Computed values

With MACE-MPA-0 (machine-learned potential), we obtain for Al₄NiZn [I422, #97] a compression modulus of 108 GPa.
With PBE+D3, we obtain for a neutral Li interstitial (Liᵢ) in S₂Se [C2, #5] (simulation box of 24 atoms) a total spin moment per cell of 0.999 Bohr magnetons and a maximum local spin moment of 0.267 Bohr magnetons.
With DFT-PBE, we obtain for Cd6S4TeSe [C222] an avg. distance from Te to its 4 NNs of 2.804 Å.
With HSEsol, we obtain for a neutral As vacancy (next to 1 Al and 3 Ga) in Ga2AlAs3 [P3m1] (24-atom cell) (remark: doubtful) a total spin moment per cell of 0.000 Bohr magnetons and a maximum local spin moment of 0.000 Bohr magnetons.
Calculations on La₂O₂Se(112̄0) [P3̄m1, #164] (d_slab = 6.1 Å) with MACE-MPA-0 (machine-learned potential) yield a surface energy per unit area of 0.8 J/m².
With WC, we obtain for L12 Co₃Ta(111) [Pm3̄m, #221] (d_slab = 8.3 Å) an electron work function of 4.7 eV.
With DFT-PBE, we obtain for hcp Gd [P63/mmc] an avg. Fermi velocity vF of 1.882 10⁵ m/s and a maximum local spin moment of 7.009 Bohr magnetons. Experimentally, it has an ordered moment of 6.44 μB (single crystal, for Gd, local 4f moment by spin density integration, below saturation at unstated measurement temperature, excludes conduction electron polarization, polarized neutron diffraction).
Calculations on ordered Sn₀.₅Ge₀.₂₅Si₀.₂₅O₂ [C2, #5] with MACE-MPA-0 (machine-learned potential) yield an average volume per atom of 18 A^3/atom.
Calculations on a 2D sheet of IPZn₂ with DFT-PBE yield an a-axis lattice constant of 4.089 Å and a thickness between the outermost atoms of 3.854 Å.
Calculations on Co₃RuSi₄ [R3, #146] with DFT-PBEsol yield an a-axis lattice constant of 6.319 Å and a lattice constant c of 7.795 Å.
With DFT-PBE, we obtain for As₃GaIn₂(100) [I4̄m2, #119] (d_slab = 4.2 Å) a conduction band minimum below the vacuum level of 3.9 eV.
With DFT-PBEsol, we obtain for InGaAsSb [Pm] an a-axis lattice constant of 6.089 Å, a lattice parameter b of 4.306 Å, a lattice constant c of 8.652 Å and a ∠(a, c) of the conventional cell of 90.04 °.